Calculated properties

cleavage of the Ge–Te bond by H3PO4 in water for the GeH2(OH)-TeGeH3 cluster model of GeTe, 3 further explicit waters, etchant at 1 mol/L, direct path with no adduct
functional: r2SCAN-D4/SMD//B3LYP-D4
remark: this method missed its lab check; the change with temperature is unreliable; the vibrations don't confirm a saddle
log10 of the Eyring rate per bond in s⁻¹ (80 °C, 1 mol/L of etchant): 0.8
log10 of the Eyring rate per bond in s⁻¹ (160 °C, 1 mol/L of etchant): 0.9